First-principles data

Within r2SCAN+rVV10, K2BrCl5 (R-3m) is found to have a formation energy of -1.2 eV/atom. Ag3AsBr6 (C2/m) was studied in DFT (r2SCAN), where its formation energy equals -0.4 eV/atom.